the reactant complex of the gas-phase protolysis Hf(OH)2I2 + H2O → Hf(OH)3I + HI, singlet by ωB97X-D3(BJ) -> entropy at 298 K and 1 bar relative to the separated reactants -141.7 J/(mol K), total Hirshfeld charge on the first reactant's atoms -0.18 e
InAlP2 (P-4m2) with a substitutional Zn concentration of 3.4×10²⁰/cm³ (3.12% of Al lattice sites), atomically ordered alloy, neutral dopants on a regular lattice, r2SCAN cell of the dopant-free crystal, SOC off by r²SCAN (remark: the same calculation in HSE06 missed its lab check) -> optical effective mass (undoped host with as many holes in rigid bands) 0.589 m_e, unscreened plasma energy (undoped host with as many holes in rigid bands) 0.893 eV
a free-standing (010) film of 6 cation layers cut from polar orthorhombic (Pca21) HfO2, polar axis c, 2×1 cell, bare, doped with 2 Al for Hf and 1 O vacancy per 53 Å² cell, dopants in the outermost cation layer at the face with the higher vacuum level before doping by r2SCAN+rVV10 (remark: this method missed its lab check; the doped film is only metastable with the dopants in the middle) -> segregation energy from the film's middle (negative if favorable) -0.558 eV per Al
gallium vacancy in the vicinity of the interface between a pseudomorphic Al0.25Ga0.75N layer and GaN(0001), 4.2 Å into Al0.25Ga0.75N off interface 1, where GaN presents its Ga face (0001) to Al0.25Ga0.75N, 4×N coordination by TASK (remark: one site in one model; shallow levels aren't counted; the defect moves or rebonds away from this site) -> stable charge with the Fermi level at the VBM of GaN 3 e, stable charge with the Fermi level at the CBM of GaN -3 e
F/a-SiO2 at 4.1 F atoms nm⁻², P atom (bonded to 3 O and C) of intact adsorbed BuPO3H2, coverage 0.69 × 10¹⁴ cm⁻² by HSE06 ΔSCF on r2SCAN+rVV10 geometries (remark: its lab check passed, but had no case like this; one small patch, and a learned potential made the glass; the surface is metastable, as it has a lower form) -> core-level P 2p3/2 binding energy (from the vacuum level of the adsorbate-free surface, calibrated to one measured line) 141.06 eV
Ge(100)-(2×1), with one OH and one H on each dimer, and every OH on the same side of the row, Ti atom (in C9H21O3Ti; bonded to 3 O, and to O of the surface) of the adsorbed product of the step O-H* + Ti(OiPr)4 → O-Ti(OiPr)3* + iPrOH, coverage 0.78 per nm² by r2SCAN ΔSCF on r2SCAN+rVV10 geometries (remark: not checked against measurements; the product may have lower forms; less sure, as electrons probably drifted into a level that the hole pulls down; less sure for a transition metal in a compound) -> core-level Ti 2p3/2 binding-energy shift (relative to Ti bonded to 4 O in gaseous Ti(OiPr)4) -0.80 eV, final-state (screening) part of the Ti 2p3/2 shift (relative to Ti bonded to 4 O in gaseous Ti(OiPr)4) -1.45 eV
SiC (F-43m), interstitial F at the C core of the 30° Shockley partial, Burgers vector 1/6⟨112⟩, line along ⟨110⟩, glide plane (111), core structure: glide set, with its core atoms paired along the line, one defect per 12.3 Å of line by HSE06 on r2SCAN geometries (remark: the same calculation in r2SCAN missed its lab check in Si) -> binding energy to the dislocation (positive if they attract, Fermi level at mid-gap, charge -1 at the core and +1 in the bulk) 3.92 eV, binding energy to the dislocation (positive if they attract, charge +1) 3.45 eV, binding energy to the dislocation (positive if they attract, charge -1) 4.00 eV
TiSi2O6 glass, one Xe atom, at one cell's bottleneck, in a ring of 3 Ti, 6 Si and 9 O atoms, centred 1.66 Å from the nearest atom of the undisturbed glass, closest contact Xe to Ti 2.81 Å by r2SCAN+rVV10 (remark: a learned potential made the glass) -> length of the hop over the barrier 5.2 Å, largest net move of an atom of the glass in the hop over the barrier 1.6 Å, barrier of that single hop from its shallower side (at coarser settings) 0.94 eV, barrier of that single hop from its deeper side (at coarser settings) 1.00 eV
Ta4N3 (I4/mmm, tetragonal), bound F–vacancy pair, with the vacancy on the N site,, energetically preferred site on the nitrogen sublattice, fluorine adjacent to 5 Ta and 4 N by r²SCAN -> Bader charge of F -0.86 e, Bader volume of F 8.3 Å³
Si3Ge (P-4m2) with a substitutional B concentration of 1.9×10²⁰/cm³ (0.521% of Si lattice sites), ordered alloy, periodic charge-neutral dopants, site bordering 4 Si, lattice of the undoped alloy from r2SCAN, site point group -42m, no spin-orbit coupling by LAK on r2SCAN geometries (remark: not checked against measurements; another form is close in energy, and other methods may prefer it) -> shift of the valence band edge on doping (aligned at the host's cores) 0.029 eV, spectral weight kept by the valence band edge 98 %, share of the valence band edge on B 0.8 %, shift of the conduction band edge on doping (aligned at the host's cores) 0.010 eV, spectral weight kept by the conduction band edge 100 %, share of the conduction band edge on B 0.0 %
m-HfO2, substitutional yttrium on the hafnium site adjacent to substitutional sulfur on the oxygen site, net charge +3, oxygen site of coordination number 3, defect symmetry C1 by RPBE at r2SCAN's lattice (remark: the structure may be metastable in r2SCAN; may depend on the cell's size and k-points) -> bond length S-O (the shortest at the defect) 1.669 Å
the reaction CHCCCHCCO* → CHCCCHC* + CO* on Ir(100) by harmonic transition-state theory on r2SCAN+rVV10//rev-vdW-DF2 (remark: the same calculation in rev-vdW-DF2 missed its lab check on barriers) -> log10 of the forward rate constant in s⁻¹ (200 °C) 8.0, log10 of the forward rate constant in s⁻¹ (300 °C) 9.0, log10 of the forward rate constant in s⁻¹ (400 °C) 9.7, log10 of the backward rate constant in s⁻¹ (300 °C, per site at unit coverages) 3.6
MoOCl3(ads) → MoOCl2(ads) + Cl(ads) on Mo(110) at a H precoverage of 10.7 nm⁻², surface cell area 1.12 nm² by optB88-vdW//rev-vdW-DF2 (remark: the same calculation in rev-vdW-DF2 missed its lab check on clean surfaces' barriers; the barrier may be too low, as DFT didn't follow the whole path) -> energy of the transition state relative to the gas-phase reactant -4.00 eV, energy of the transition state less that on the clean surface, both relative to the gas 1.11 eV
amorphous AlN, reaction Al-N + H2S → Al-SH + H-N of one molecule with one Al-N bond, at one 1.81 Å bond picked for a low transition state and for a low product, with the attacked Al bonded to 4 N, and the leaving N to 4 Al at angles of 86°, 109° and 126° to the bond by r2SCAN on r2SCAN+rVV10 geometries (remark: not checked against measurements; a learned potential made the glass; other bonds change too; the search is unsure in glasses with a metal) -> energy of the molecule beside the bond before it reacts (relative to the free gas and the empty glass) 1.70 eV
hydroxylated alpha-Al2O3 (0001) surface with 15.3 bridging OH groups per square nanometre, reaction O-H* + Ga2Cl6 → O-Ga2Cl5* + HCl (first ligand exchange), 1.37 nm² surface cell by rev-vdW-DF2//r2SCAN+rVV10 (remark: not checked against measurements; other bonds change too) -> reaction energy (from the separated reactants to the separated products) -0.88 eV, reaction energy (from the separated reactants to the adsorbed products, before desorption) -1.59 eV, desorption energy of the gaseous product 0.71 eV
GeSe glass, reaction Ge-Ge + H2S → Ge-SH + H-Ge of one molecule with one Ge-Ge bond, attack at Ge bearing 2 Se and 1 Ge, leaving Ge bearing 2 Se and 2 Ge at 103°, 110° and 127° to the reacting bond, one 2.6 Å bond chosen for low transition-state energy by r2SCAN on r2SCAN+rVV10 geometries (remark: barely checked against measurements; a learned potential made the glass; other bonds change too; probably about 0.2 eV too low, to judge by coupled cluster on molecules) -> activation barrier (from the molecule's lowest state beside the bond) 0.50 eV